Computed values

[MS2] Ba2Hf2Se3Te3 (P-6m2), at 1 GPa: density of states within about 0.2 eV of the Fermi energy = 0.260 states/eV per atom